First-principles data

## the aqueous oxidation of the Ge-Si bond of Ge(GeH3)2(OH)-SiH3 (a cluster model of SiGe) by HO2⁻, 3 further explicit waters, etchant at 1 mol/L, multistep oxidation
r2SCAN-D4/SMD//B3LYP-D4 results
remark: this method missed its lab check; a lower path may exist; ωB97M-V's barriers for Ge and SiGe are far above those from measured etch rates
overall free-energy barrier ΔG‡ (25 °C, largest climb from the reactants or any earlier minimum): 23.3 kJ mol⁻¹
log10 of the reaction rate per bond in 1/s from the Eyring equation at 25 °C with 1 M etchant: 8.7

## aqueous cleavage of the Si-Si bond of Si(OH)-Si under the dimer of a nine-atom cage cut from Si(100) and capped with H (a cluster model of silicon) by F⁻, 3 extra explicit H2O, [etchant] = 1 M, associative pathway
ωB97M-V/SMD//B3LYP-D4 results
remark: this method missed its lab check
overall free-energy barrier ΔG‡ (25 °C, largest climb from the reactants or any earlier minimum): 48.7 kJ mol⁻¹
log10 of the reaction rate per bond in 1/s from the Eyring equation at 25 °C with 1 M etchant: 4.3
dilute-limit log k at 25 °C (k = second-order Eyring rate constant per bond in M⁻¹ s⁻¹): 4.3

## oxidation of the Ge-Si bond in the SiGe cluster model GeF₃-SiH₃ by aqueous peracetic acid, pathway other than the lowest located, oxidation via two or more elementary steps, 3 additional waters treated explicitly, 1 molar etchant
ωB97M-V/SMD//B3LYP-D4 results
remark: this method missed its lab check; rough, as a constrained structure stands in for a saddle; ωB97M-V's barriers for Ge and SiGe are far above those from measured etch rates
overall free-energy barrier ΔG‡ (25 °C, largest climb from the reactants or any earlier minimum): 77.9 kJ mol⁻¹

## aqueous cleavage of the Si-Cl bond of Si(OSiH3)(OH)2-Cl (a cluster model of SiO2 with leftover Cl) by water, pure water, 3 explicit water molecules added, associative alternative to the lowest pathway identified
LC-ωPBE-D3(BJ)/SMD//B3LYP-D4 results
remark: this method missed its lab check
overall free-energy barrier ΔG‡ (25 °C, largest climb from the reactants or any earlier minimum): 46.7 kJ mol⁻¹

## the aqueous cleavage of the Ge-O bond of Ge(OH)3-OGe(OH)3 (a cluster model of GeO2) by two HF, 3 further explicit waters, etchant at 1 mol/L, its parts already together, an alternative to the lowest path found, associative path
r2SCAN-D4/SMD//B3LYP-D4 results
remark: this method missed its lab check
overall free-energy barrier ΔG‡ (25 °C, largest climb from the reactants or any earlier minimum): 33.8 kJ mol⁻¹

## HF₂⁻ attack in aqueous solution that breaks the Si–Si bond of SiHF-Si on a (100)-type edge of a ten-atom silicon cage passivated with hydrogen, 3 extra explicit H2O, [etchant] = 1 M, associative pathway
ωB97M-V/SMD//B3LYP-D4 results
remark: this method missed its lab check; B3LYP-D4 and ωB97M-V disagree, so the saddle may be misplaced
overall free-energy barrier ΔG‡ (25 °C, largest climb from the reactants or any earlier minimum): 60.1 kJ mol⁻¹
log10 of the reaction rate per bond in 1/s from the Eyring equation at 25 °C with 1 M etchant: 2.3
dilute-limit log k at 25 °C (k = second-order Eyring rate constant per bond in M⁻¹ s⁻¹): 2.3

## the aqueous cleavage of the Si-N bond of Si(OSiH3)2(OH)-NHSiH3 (a cluster model of silicon oxynitride) by water, 3 further explicit waters, in pure water, associative path
r2SCAN-D4/SMD//B3LYP-D4 results
remark: this method missed its lab check; ωB97M-V's Si-N barriers are far below those from measured etch rates
overall free-energy barrier ΔG‡ (25 °C, largest climb from the reactants or any earlier minimum): 67.8 kJ mol⁻¹
log10 of the Eyring rate constant per bond (s⁻¹) in pure water at 25 °C: 0.9

## the aqueous cleavage of the Si-O bond of Si(OSiH3)2Cl-OSiH3 (a cluster model of SiO2) by acid hydrolysis with H3O⁺, 3 further explicit waters, etchant at 1 mol/L, associative path
ωB97M-V/C-PCM//B3LYP-D4 results
remark: this method missed its lab check; a lower path may exist; probably too high, as the hydronium must stay beside the bond
overall free-energy barrier ΔG‡ (25 °C, largest climb from the reactants or any earlier minimum): 119.8 kJ mol⁻¹
log10 of the reaction rate per bond in 1/s from the Eyring equation at 25 °C with 1 M etchant: -8.2